| crystal | space group | functional | closest Ba–Sr contact distance [Å] | nearest-neighbour spacing d(Ba–Ba) [Å] |
|---|---|---|---|---|
| Ba5Sr | Cmmm | r2SCAN | 4.33 | 4.37 |